- trigonal NaRhSe2 [P-3m1]: r2SCAN calculated band gap 0.9 eV
- NaCrP2S6 [P2/c]: PBE calculated least direct gap 1.72 eV
- Mn2VF6 [R3], transition: Curie: r²SCAN+U fit to orders, Monte Carlo Curie temperature by the fit to orders 43 K
- orthorhombic CuGe4P3 [Amm2]: r2SCAN formation energy -0.1 eV per atom
- ramsdellite manganese(IV) oxide: r²SCAN+U+rVV10 magnetic moment 0.0 μB per atom
- trigonal Na2Fe3O5 [P-3m1]: PBE+U volume 11 Å³ per atom
- ZrVCo [Cmcm]: r2SCAN volume 15 Å³ per atom
- monoclinic PbFeF7 [P21]: r²SCAN+U magnetic moment 0.0 μB per atom
- orthorhombic KNaMnO2 [Cccm]: r2SCAN calculated least direct gap 1.37 eV
- hexagonal LiTlCl2 [P63mc]: r²SCAN+rVV10 formation energy -1.6 eV per atom
- gamma-manganese monoselenide: PBEsol+DMFT at 600 K magnetic ions' share of the states at the poorer edge of that gap 0.0 %
- Cs2Hg3Se4 [Ibam]: r²SCAN+rVV10 calculated band gap 1.8 eV; vs measured: band gap 2.6 eV